Calculated properties

According to r2SCAN meta-GGA, substitutional Cl at the O site in an amorphous HfO₂ stack between TiN(001) electrodes with 5.2 extra O/nm² (site coordinated to 1 Hf and 1 Ti, 2.3 Å from the electrode's surface plane at interface 1, 8.6×10¹³ cm⁻²) (remark: one site in one model; only its sign was checked against measurements) has a ΔΦ_e, positive for increasing effective work function of -0.04 eV. At the LAK level, N substituting for O in a stack of orthorhombic Hf₀.₅Zr₀.₅O₂ sandwiched between TiN(111) electrodes (site coordinated to 3 Ti and 1 Zr, 1.1 Å from the electrode's surface plane at interface 1, 6.3×10¹³ cm⁻²) (remark: one site in one model; the oxide holds a little charge at the Fermi level; only its sign was checked against measurements) shows a ΔΦ_e, positive for increasing effective work function of -0.01 eV.